First-principles data

LAK on r2SCAN geometries gives a Zn atom (bonded to 4 O; 3.64 Å from the defect) at an O vacancy (charge 0; the missing O was bonded to 1 In and 3 Zn; nearest metals Zn at 1.5 Å, Zn at 2.0 Å, Zn at 2.4 Å, In at 2.5 Å and Zn at 3.1 Å) in amorphous In-Zn-O with In:Zn = 1:5 (remark: such values missed their lab check; a learned potential made the glass) a ⁶⁷Zn NMR quadrupolar coupling parameter C_Q of 20.1 MHz.
r2SCAN with semicore states gives a Zn atom (bonded to 4 O at 1.92 to 2.13 Å) in amorphous Ga-Zn-O with Ga:Zn = 1:5 (defect-free quenched configuration #4) (remark: such values missed their lab check; a learned potential made the glass) a ⁶⁷Zn NMR quadrupolar coupling parameter C_Q of 20.6 MHz.